Computed values

| crystal | space group | system | functional | result |
|---|---|---|---|---|
| LiMn3N | Pm-3m | - | DFT-r2SCAN | mass density 4.93 g/cm3; energy above the lowest-energy combination of other phases 90 meV per atom; atomisation energy per atom 3.48 eV atom⁻¹; total density of states (TDOS) at EF 0.47 per eV per atom |
| τ-Nb2Ni21B6 | - | - | DFT-r2SCAN | mass density 8.68 g/cm3; energy above the lowest-energy combination of other phases -2 meV per atom; atomisation energy per atom 5.40 eV atom⁻¹; total density of states (TDOS) at EF 0.63 per eV per atom |
| pyrite-type ZnS2 | - | - | DFT-r2SCAN | mass density 4.09 g/cm3; energy above the lowest-energy combination of other phases 145 meV per atom; atomisation energy per atom 2.97 eV atom⁻¹ |
| RaCu2S2 | I4/mmm | - | DFT-r2SCAN | mass density 6.95 g/cm3; energy above the lowest-energy combination of other phases 36 meV per atom; atomisation energy per atom 4.08 eV atom⁻¹ |
| La2MgAl3 | P63/mmc | - | DFT-r2SCAN | mass density 4.49 g/cm3; energy above the lowest-energy combination of other phases -2 meV per atom; atomisation energy per atom 3.84 eV atom⁻¹; total density of states (TDOS) at EF 0.47 per eV per atom |
| LiEuTi2O6 | R3 | - | DFT-r2SCAN | mass density 4.79 g/cm3; energy above the lowest-energy combination of other phases 45 meV per atom; atomisation energy per atom 6.17 eV atom⁻¹ |
| GdIrPt | P4122 | - | DFT-r2SCAN | mass density 16.34 g/cm3; energy above the lowest-energy combination of other phases 0 meV per atom; atomisation energy per atom 6.59 eV atom⁻¹; total density of states (TDOS) at EF 0.69 per eV per atom |
| Rb3Zn2Ga2F13 | I4/mmm | no spin | DFT-r2SCAN | mass density 4.99 g/cm3; atomisation energy per atom 3.91 eV atom⁻¹ |
| LiLa2FeO6 | R-3 | - | r2SCAN+rVV10 | mass density 6.55 g/cm3; energy above the lowest-energy combination of other phases -85 meV per atom; atomisation energy per atom 6.06 eV atom⁻¹ |
| BeB2O4 | C2/c | - | r2SCAN+rVV10 | mass density 2.46 g/cm3; atomisation energy per atom 6.68 eV atom⁻¹ |
| skutterudite BaFe4Sb12 | - | - | DFT-r2SCAN | mass density 7.63 g/cm3; energy above the lowest-energy combination of other phases 49 meV per atom; atomisation energy per atom 3.13 eV atom⁻¹; total density of states (TDOS) at EF 0.33 per eV per atom |
| TlCaBr3 | R3c | - | r2SCAN+rVV10 | mass density 4.73 g/cm3; energy above the lowest-energy combination of other phases 36 meV per atom; atomisation energy per atom 3.55 eV atom⁻¹ |